{"compound": "tetragonal Ca4YSe5", "space_group": "I4/mmm", "method": "r2SCAN+rVV10", "mean Ca Bader volume [Å^3]": 13.6, "mean Y Bader volume [Å^3]": 16.5, "mean Se Bader volume [Å^3]": 36.1}